{"compound": "PbTiS3", "space_group": "Pm-3m, cubic", "method": "r²SCAN", "average DOS within approximately ±0.2 eV of the Fermi level [states/eV per atom]": 0.211}
{"compound": "HfTiN", "space_group": "Cmmm, orthorhombic", "system": "uniaxial strain ∥ [001]: +3.6%", "method": "rVV10", "average DOS within approximately ±0.2 eV of the Fermi level [states/eV per atom]": 0.481}
{"compound": "ZrTiGe2Si2", "space_group": "F222, orthorhombic", "method": "PW91", "average DOS within approximately ±0.2 eV of the Fermi level [states/eV per atom]": 0.368}
{"compound": "VMoTe2", "space_group": "P-3m1", "system": "on the lattice of VMoSe2", "method": "GGA-PBEsol", "remark": "doubtful", "average DOS within approximately ±0.2 eV of the Fermi level [states/eV per atom]": 0.675, "avg. Fermi velocity vF [10⁵ m/s]": 4.304}
{"compound": "Al", "space_group": "Fm-3m", "system": "+2% biaxial strain in the (001) plane, other dimensions held", "method": "WC", "average DOS within approximately ±0.2 eV of the Fermi level [states/eV per atom]": 0.396, "avg. Fermi velocity vF [10⁵ m/s]": 15.02}
{"compound": "CuSn4", "space_group": "Ccce, orthorhombic", "system": "+3% biaxial strain parallel to (010), zero out-of-plane strain", "method": "r²SCAN", "remark": "doubtful", "average DOS within approximately ±0.2 eV of the Fermi level [states/eV per atom]": 0.449, "strain-induced change in total energy [meV per atom]": 18.96}
{"compound": "La2MoSbTe2", "space_group": "P-4m2", "method": "LDA (VWN)", "average DOS within approximately ±0.2 eV of the Fermi level [states/eV per atom]": 1.014}
{"compound": "BiSbTe3", "space_group": "R3m, rhombohedral", "system": "external pressure of 4 GPa", "method": "r²SCAN", "remark": "doubtful: the k-mesh, or the interpolation on it, may be too coarse", "average DOS within approximately ±0.2 eV of the Fermi level [states/eV per atom]": 0.369}
{"compound": "VPtNi", "space_group": "Pmmm, orthorhombic", "system": "+1.5% biaxial strain parallel to (001)", "method": "GGA-PBEsol", "average DOS within approximately ±0.2 eV of the Fermi level [states/eV per atom]": 0.843, "strain-induced change in total energy [meV per atom]": 8.406, "half-trace of the in-plane stress tensor (compression negative) [GPa]": 6.865}
{"compound": "NbSnS2", "space_group": "P63/mmc", "method": "DFT-LDA", "remark": "doubtful", "average DOS within approximately ±0.2 eV of the Fermi level [states/eV per atom]": 0.362}
{"compound": "LiPt6Pd", "space_group": "P4/mmm, tetragonal", "system": "uniaxial strain ∥ [001]: -2%", "method": "GGA-PBEsol", "average DOS within approximately ±0.2 eV of the Fermi level [states/eV per atom]": 1.000, "strain-induced change in total energy [meV per atom]": 3.080, "applied uniaxial stress (σ > 0 for tension) [GPa]": -3.629}
{"compound": "VCo2Ge", "space_group": "Fm-3m", "method": "GGA-PBE", "average DOS within approximately ±0.2 eV of the Fermi level [states/eV per atom]": 0.899, "avg. Fermi velocity vF [10⁵ m/s]": 1.808, "electron spin polarization in an energy window around EF [%]": 66.05, "maximum local spin moment [μ_B]": 1.059}
{"compound": "Fe7Ni", "space_group": "C2/m, monoclinic", "system": "+1% biaxial strain parallel to (001)", "method": "GGA-PBE", "average DOS within approximately ±0.2 eV of the Fermi level [states/eV per atom]": 0.937, "electron spin polarization in an energy window around EF [%]": 6.78, "maximum local spin moment [μ_B]": 2.309}
{"compound": "L10 NiZn", "space_group": "P4/mmm, tetragonal", "system": "+1% strain along the [110] axis, no transverse cell relaxation", "method": "GGA-PBE", "average DOS within approximately ±0.2 eV of the Fermi level [states/eV per atom]": 0.316, "strain-induced change in total energy [meV per atom]": 0.661, "applied uniaxial stress (σ > 0 for tension) [GPa]": 2.092}
{"compound": "CaBAs", "space_group": "C2/m", "system": "-1.2% biaxial strain in the (001) plane", "method": "AM05", "average DOS within approximately ±0.2 eV of the Fermi level [states/eV per atom]": 0.735}
{"compound": "NbW2Mo", "space_group": "P2/m, monoclinic", "system": "+2% biaxial strain parallel to (001), zero out-of-plane strain", "method": "TPSS", "average DOS within approximately ±0.2 eV of the Fermi level [states/eV per atom]": 0.428, "avg. Fermi velocity vF [10⁵ m/s]": 7.313}